{"compound": "a free-standing (100) film of 6 cation layers cut from monoclinic (P21/c) Hf0.5Zr0.5O2", "system": "Hf and Zr in alternate planes, with 1 NH3 taken up on each face per 27 Å² cell", "method": "r²SCAN+rVV10", "remark": "not checked against measurements", "mean bond length in cation layer 1 (counted from the surface, mean of both faces) [Å]": 2.112, "mean bond length in cation layer 2 (counted from the surface, mean of both faces) [Å]": 2.132, "mean bond length in cation layer 3 (counted from the surface, mean of both faces) [Å]": 2.135}
{"compound": "c-ZrO2 (110) slab in vacuum (Fm-3m, 5 cation layers)", "system": "bare, held to its symmetry", "method": "r²SCAN+rVV10", "remark": "not checked against measurements; keeps its phase only while its symmetry is held", "mean bond length in cation layer 1 (counted from the surface, mean of both faces) [Å]": 2.122, "mean bond length in cation layer 2 (counted from the surface, mean of both faces) [Å]": 2.200, "mean bond length in cation layer 3 (counted from the surface, mean of both faces) [Å]": 2.200}
{"compound": "polar o-phase (Pca21) HfO2 (111) film with 5 layers of metal ions and vacuum on both sides", "system": "polar axis c, at +3% biaxial strain, with 1 × (OH⁻ added on the positive face and H⁺ added on the negative face) per 48 Å² cell", "method": "r²SCAN+rVV10", "remark": "not checked against measurements", "mean bond length in cation layer 1 (counted from the polarization's positive face) [Å]": 2.119, "mean bond length in cation layer 2 (counted from the polarization's positive face) [Å]": 2.138, "mean bond length in cation layer 3 (counted from the polarization's positive face) [Å]": 2.144, "mean bond length in cation layer 4 (counted from the polarization's positive face) [Å]": 2.144, "mean bond length in cation layer 5 (counted from the polarization's positive face) [Å]": 2.121}